DFT results

According to BEEF-vdW, ScRhNiSn (I-4m2) (on the lattice of ScRhPtSn) has a theoretical band gap of 0.0 eV.